Calculated properties

When an O atom (bonded to 3 In and 1 Ga at 1.85 to 2.35 Å) in amorphous In-Ga-O with In:Ga = 3:1 (defect-free, melt-quenched sample 1) is calculated with LAK on r²SCAN geometries (remark: such values missed their lab check; a learned potential made the glass), the C_Q (e²qQ/h) of ¹⁷O is -3.07 MHz. We ran ωB97M-V//r²SCAN+rVV10 on TaCl5 adsorbed at the bare (010) face of β-Ga2O3 (associative (non-dissociative) adsorption at 0.73 nm⁻²) (remark: not checked against measurements; partly dissociated, with a bond stretched by over 18%; the surface is metastable, as it has a lower form; at best metastable, as a reacted form is lower in r2SCAN+rVV10) and found that its binding energy to the surface (negative if bound) is -3.91 eV. We ran r²SCAN-D4//ωB97X-D3(BJ) on the gas-phase dissociative ionization e⁻ + Ir(allyl)(CO)3 → Ir(allyl)(CO)2 + CO⁺ + 2 e⁻ (remark: not checked against measurements) and found that its thermochemical threshold at 0 K is 14.86 eV. We ran r²SCAN+rVV10 on Hf-for-Al substitution at the (10-10) 180° domain wall of wurtzite-structure AlN (zigzag IDB* wall, defect charge q = +1, A_wall = 93 Å² per defect) and found that its shortest bond length of Hf at its most favorable position at the domain wall is 2.00 Å, its q_Bader(Hf) at the most stable domain-wall site is 2.34 e, its d_min(Hf) in the preferred domain is 2.02 Å and its Bader atomic charge of Hf in the domain where it is most stable is 2.33 e. When self-trapped holes (peroxide, charge state +2) in amorphous In-Zn-O (In:Zn = 1:5) (on atoms within a few Å of an O site at the VBM, initial O–Zn bond lengths 1.89, 1.91 and 1.93 Å) is calculated with r²SCAN (remark: a learned potential made the glass; not checked against measurements, and a related check on crystals missed; one site in one model; the holes would rather be in the valence band), the (2+/0) defect level below the bottom of the conduction band is 1.39 eV and the (2+/0) defect level above the top of the valence band is -0.47 eV. We ran r²SCAN on a self-supporting film (orientation (0001), thickness 0.8 nm) of hexagonal MoP (space group P-6m2, #187) (5 atomic layers, Mo-terminated on both sides, ordered H adlayer of 5.5 atoms/nm² on the top surface) (remark: magnetic here, unlike the bulk, perhaps spuriously; functionals differ widely on its moments) and found that its highest atom-resolved magnetic moment is 0.31 μ_B, its minimum local magnetic moment (negative if antiparallel to the largest) is -0.02 μ_B and its signed sum of atomic magnetic moments in the 11-atom cell is 1.28 μ_B. We ran ωB97M-V/SMD//B3LYP-D4 on Si–N bond rupture upon HF attack on the silicon nitride model compound Si(OH)3-NHSiH3 in aqueous media (3 additional explicit water molecules, 1 M etchant, associative mechanism) (remark: this method missed its lab check; the change with temperature is unreliable; ωB97M-V's Si-N barriers are far below those from measured etch rates) and found that its Δ‡G at 80 °C (greatest increase from the reactants or any preceding local minimum) is 56.9 kJ mol⁻¹ and its log10(k_Eyring/s⁻¹) per bond at 80 °C with 1 mol/L etchant is 4.4. We ran HSE06 on r²SCAN+rVV10 geometries on Ge-doped tetragonal HfO2 (P42/nmc) with 18.8% of the cation sites substituted (cell and ions relaxed to zero stress, single Hf26Ge6O64 SQS cell) (remark: the same calculation in r2SCAN+rVV10 missed its lab check; the monoclinic phase is strongly distorted; the tetragonal cell is distorted, and is tetragonal only on average) and found that its ΔE relative to the monoclinic phase is 28.1 meV per formula unit. When BH3 adsorbed on OH-terminated amorphous HfO2 (6.7 OH nm⁻²) (associative (non-dissociative) adsorption at 0.84 nm⁻²) is calculated with HSE06-D3//r²SCAN+rVV10 (remark: not checked against measurements; one small patch, and a learned potential made the glass), the binding energy relative to ½ B2H6 (negative = more stable than ½ B2H6) is -0.93 eV. We ran HSE06 ΔSCF on r²SCAN+rVV10 geometries on an N atom (in C10H24MoN3; bonded to C and Mo; one of 2 alike) of the adsorbed product of the step Si-H* + Mo(NtBu)2(NMe2)2 → Si-Mo(NtBu)2(NMe2)* + HNMe2 on H–Si(100)(2×1) with one Si–H bond per dimer atom (coverage 0.85 × 10¹⁴ cm⁻²) (remark: not checked against measurements; the product may have lower forms) and found that its core-level N 1s binding-energy shift (relative to N bonded to C and Mo in gaseous Mo(NtBu)2(NMe2)2) is -0.29 eV. We ran rev-vdW-DF2 on r²SCAN+rVV10 geometries on the reaction Si-H + H2 → Si-H + H2 of one molecule with one Si-H bond in amorphous SiCN:H with a hydrogen content of 39 at.% (simulation cell Si36N22C28H54) (attack at Si bearing 1 H, 2 N and 1 C, leaving H attached to 1 Si, at one 1.49 Å bond selected for a low-energy TS) (remark: the same calculation in r2SCAN+rVV10 missed its lab check on reaction energies; the glass is a bond-switching model; an exchange, so it measures only a rearrangement of the glass) and found that its energy change on reaction (starting from the free gas and the empty glass, by-product lost to the gas phase, negative if energetically favoured) is 0.00 eV. We ran GGA-PBEsol on ZrO2:Ti (Pca2₁, Ti on 6.25% of cation sites) (Zr30Ti2O64 SQS (one configuration), (001) film strained biaxially by +2%, collective polarization reversal with role reversal of polar and spacer layers) (remark: the same calculation in r2SCAN+rVV10 missed its lab check; probably an upper bound; real films switch at far lower fields) and found that its intrinsic coercive field from the maximum slope of the switching path, forward is 32.2 MV/cm and its backward-switching intrinsic Ec, from the steepest gradient of the energy–polarization path is 25.5 MV/cm. When a free-standing ZrO2 slab (parent phase: polar orthorhombic Pca21, orientation: (111), cation layers: 5) (polar axis c, in-plane lattice relaxed, with areas as cut, with 1 × (OH⁻ added on the positive face and H⁺ added on the negative face) per 46 Å² cell) is calculated with one-shot HSE06 on r²SCAN+rVV10 orbitals and geometries (remark: not checked against measurements; sensitive to the arrangement of H; the k-mesh can miss a band edge), the E_vac − E_CBM(bulk) at the positive polar face is 1.63 eV and the electron affinity (EA) based on the bulk conduction band edge, on the face with negative polarisation charge is 1.67 eV. We ran r²SCAN on r²SCAN+rVV10 geometries on a surface Rh atom (bonded to 9 Rh, and to C of the adsorbate; 0.1 Å above the adsorbate-free surface's top heavy atom) beside intact adsorbed pyridine on uncovered (111) face of rhodium (coverage 1.01 × 10¹⁴ cm⁻²) and found that its Bader charge on Rh in the ground state is 0.03 e and its Rh Bader charge (core-hole state, incl. hole charge) is -0.09 e. We ran RPBE//rev-vdW-DF2 on the reaction cyclo[C(CH2CH3)CH2CH2CH2CH2CH2]* → cyclo[C(CH2CH3)CH2CH2CH2CH2CH]* + H* on Mo(321) and found that its ETS − EIS, with the adsorbed reactant as initial state is 0.36 eV. We ran r²SCAN on interstitial Pt in alpha-Al2O3 (ground-state structure at each charge state q) (remark: not checked against measurements) and found that its lowest principal value of the force dipole tensor at defect charge q = +2, Fermi level at the top of the valence band (positive when it dilates the crystal) is 18.7 eV, its second-largest principal value of the elastic dipole tensor Pij at q = +2 with the Fermi level at the valence band edge (positive sign for expansion) is 23.7 eV and its largest elastic dipole eigenvalue at charge +2, Fermi energy at the valence-band maximum (positive if the lattice expands) is 58.5 eV. We ran r²SCAN+rVV10 on one NH3 molecule in amorphous SiO2 of ordinary density, built by bond switching (at one cell's lowest site, centred 2.31 Å from the nearest atom of the undisturbed glass, closest contact N to Si 2.05 Å, at rest) (remark: the glass is a bond-switching model) and found that its QTAIM charge of the molecule is 0.06 e, its bond length (maximum over the molecule's bonds) is 1.024 Å, its largest shift in position of a host atom is 0.35 Å and its glass-network distortion energy ΔE_dist is 1.17 eV. We ran transition-state theory on r²SCAN+rVV10 on tricarbonyl(trimethylenemethane)ruthenium adsorbed on a full inhibitor layer of butylamine (bound by BuNH2 → C4H10N* + ½ H2; 6.1 per nm²), less one molecule per cell, on bare Cu(111) (1.48 nm² cell) (remark: not checked against measurements; with estimated vibrations) and found that its log10 k_des (k_des in s⁻¹) for desorption of the intact molecule at 150 °C is 12.6. When SiCl4 on AlN(10-10) with every top Al capped by one NH2 and every top N capped by one H (associative (non-dissociative) adsorption at 1.08 nm⁻²) is calculated with r²SCAN+rVV10, the shortest bond from adsorbate Si to surface N is 1.96 Å, the closest H···Cl hydrogen-bonding contact, surface N-H as donor is 2.43 Å and the largest-magnitude change in Si-Cl bond length on adsorption (signed) is 0.233 Å. We ran r²SCAN+rVV10 on rescaled rev-vdW-DF2 geometries on Pt in place of one W atom 5.1 Å below the Si-terminated tetragonal WSi2(112) surface (remark: the same calculation in rev-vdW-DF2 missed its lab check on pure metals) and found that its substitutional formation energy E_form (Pt supplied by solid platinum, W removed to solid tungsten) is 1.16 eV. We ran RPBE//r²SCAN+rVV10 on initially bare wurtzite ZnO(10-10), after replacing 4.5 O per nm² by 2 F each (1.34 nm² cell) and found that its vacuum-level shift ΔE_vac from the unmodified surface, with the slab-interior potential as reference is 1.25 eV. We ran PBE0-D3(BJ)//ωB97X-D3(BJ) on gaseous MoO(Me-amd) (name: (N,N'-dimethylacetamidinato)oxomolybdenum) (remark: not checked against measurements) and found that its IE_v is 6.64 eV, its IE_ad is 6.38 eV and its vertical electron affinity (VEA) is 0.18 eV. We ran PBEsol ΔSCF on r²SCAN+rVV10 geometries on a surface Pt atom (bonded to H and 9 Pt; level with the adsorbate-free surface's top heavy atom; one of 3 alike) beside the adsorbed product of the step Ru(dmbd)(CO)3 → C9H9O3Ru* + H* (Ru(dmbd)(CO)3 dissociates at a C-H bond of one of the diene's methyls; dmbd = 2,3-dimethylbutadiene) on uncovered (111) face of platinum (coverage 0.94 × 10¹⁴ cm⁻²) (remark: its lab check passed, but had no case like this; the program warned about the relaxation's electronic state; the product may have lower forms) and found that its Pt 4f7/2 binding energy (referenced to the Fermi level, calibrated to one measured line) is 70.86 eV and its Pt 4f7/2 chemical shift referenced to the substrate's own Pt 4f7/2 line is -0.20 eV. We ran r²SCAN on an O atom (bonded to 2 In and 1 Ga; 3.33 Å from the defect) (the higher in coupling of 2 such) at an O vacancy holding two H (charge +2; as one H on metal and a hydroxyl; the missing O was bonded to 3 In and 1 Ga; nearest metals In at 2.1 Å, Ga at 2.1 Å, In at 2.4 Å, In at 2.6 Å and In at 3.3 Å) in amorphous In-Ga-O with In:Ga = 2:1 (remark: such values missed their lab check; a learned potential made the glass) and found that its C_Q (e²qQ/h) of ¹⁷O is 5.50 MHz and its electric field gradient asymmetry parameter is 0.26. When a 4-atom Co cluster on single-layer hexagonal BN (minimum-energy piled-up or vertical arrangement) is calculated with r²SCAN+rVV10, the shortest Co-Co bond length in the cluster is 2.23 Å, the nearest-neighbor distance to a surface N atom is 2.05 Å, the Q_Bader of the cluster is 0.25 e, the cluster net spin magnetic moment from Hirshfeld analysis is 8.1 μ_B and the adhesion energy from a single-point free-cluster reference at the supported geometry (positive if bound) is 1.43 eV. When the vacancy–vacancy complex (v_In–v_O) in monoclinic InGaZnO4 (space group P2/m, #10) (In and O sites in an ordered cation arrangement, the In site with 6 O neighbours (mean distance 2.19 Å), the O site with 3 In + 1 Zn (mean distance 2.12 Å), net moment of 2 μB in charge state +1 and 1 μB in charge state 0) is calculated with HISS (remark: one charge is never the lowest (negative U); such barriers missed their lab check, and real ones can be far lower), the Marcus barrier for electron capture in charge state +1 is 0.41 eV, the classical activation energy for hole capture at charge 0, from the CC diagram is 0.04 eV and the non-radiative hole-capture barrier by Marcus theory, starting from charge state 0 is 0.04 eV. When a pair of neutral Y atoms in vacuum (lowest potential curve found, separated-atom asymptote set to zero) is calculated with scalar-relativistic LDA (remark: not checked against measurements), the E_int at R = 0.3 Å is 9469.1 eV, the E_int at R = 0.35 Å is 6314.9 eV, the E_int at R = 0.4 Å is 4433.0 eV, the E_int at R = 0.45 Å is 3234.0 eV, the E_int at R = 0.5 Å is 2313.7 eV and the E_int at R = 0.6 Å is 1257.6 eV. When Br loss from GeHBr⁺ to give GeH⁺ in the gas phase is calculated with ωB97M-V//ωB97X-D3(BJ) (remark: not checked against measurements), the dissociation energy (T = 0 K) is 1.86 eV. We ran r²SCAN on pyrite-type PdSb2 (r2SCAN-relaxed structure) and found that its ballistic-limit conductance per cross-sectional area, current crossing the (001) plane is 0.240 ×10¹⁵ S/m², its ballistic-limit conductance per cross-sectional area, current crossing the (110) plane is 0.245 ×10¹⁵ S/m² and its ballistic-limit conductance per cross-sectional area, current crossing the (111) plane is 0.245 ×10¹⁵ S/m². When a native Si interstitial in beta-Si3N4 (net magnetization 0 μB (q = 0), 1 μB (q = -1)) is calculated with r²SCAN (remark: the spin is unsure; a lower electronic state was found; such energies were too low in their lab check), the vertical PL energy, conduction band electron captured by the defect at q = 0 is 0.19 eV, the vertical photoionisation energy for electron release from charge state -1 is 2.88 eV, the vertical luminescence energy for valence-band hole capture, initial defect charge -1 is 2.11 eV and the E_abs for hole photoemission to the valence band from q = 0 (vertical) is 4.79 eV. We ran r²SCAN on a Ga atom (bonded to 4 O at 1.84 to 1.85 Å) in a-In–Ga–Zn–O with cation ratio In:Ga:Zn = 1:3:2 (defect-free, melt-quenched sample 7) (remark: such values missed their lab check; a learned potential made the glass) and found that its quadrupole interaction constant C_Q of the ⁷¹Ga nucleus is 9.0 MHz and its electric field gradient asymmetry parameter is 0.36. We ran LAK on r²SCAN geometries on an O atom (neighbours Ga at 1.83 Å (which has 4 O), Ga at 1.91 Å (4 O), Zn at 2.02 Å (4 O); 2.09 Å from the defect) at an O vacancy holding one H (charge +1; as H on metal; the missing O was bonded to 1 In, 2 Ga and 1 Zn; nearest metals Ga at 1.8 Å, Ga at 2.1 Å, In at 2.2 Å, Zn at 2.4 Å and Zn at 3.6 Å) in a-In–Ga–Zn–O with cation ratio In:Ga:Zn = 1:2:1 (remark: such values missed their lab check; a learned potential made the glass) and found that its C_Q (e²qQ/h) of ¹⁷O is 5.59 MHz and its electric field gradient asymmetry parameter is 0.55.